Formula & Symmetry & Method & Minimum hafnium–molybdenum bond distance d$_{min}$ [Å] & Minimum hafnium–zinc bond distance d$_{min}$ [Å] \\
\hline
Hf$_{3}$MoZn$_{2}$ & Cmmm, #65 & r2SCAN & 2.81 & 2.85 \\